Computed values

According to MACE-MPA-0 (machine-learned potential), a (11-20)-oriented surface of trigonal ordered Si1.5Ge0.5C in P3m1, no. 156 (4.9 Å film) has a surface formation energy of 0.89 J/m2.